First-principles data

Calculations on a Nb-on-Sb substitution ($\mathrm{Nb_{Sb}}$) in rhombohedral antimony(III) telluride (R$\bar{3}$m) with r2SCAN+rVV10 yield a distance from the Nb atom to its nearest neighbour, Te (charge +2) of 2.83 Å, a displacement of the Nb atom from the lattice site (charge +2) of 0.18 Å, a distance from the Nb atom to its nearest neighbour, Te (charge +1) of 2.84 Å, a displacement of the Nb atom from the lattice site (charge +1) of 0.16 Å, a distance from the Nb atom to its nearest neighbour, Te (charge 0) of 2.85 Å and a displacement of the Nb atom from the lattice site (charge 0) of 0.13 Å.